Computed values

DFT (r2SCAN) predicts that the rhombohedral ScHfP2 (11-20) surface (No. 166) (12.9 Å slab) has an avg. NN distance r_NN of 2.575 Å, a film thickness (nucleus to nucleus) of 11.39 Å and a shortest nearest-neighbor distance of 2.458 Å.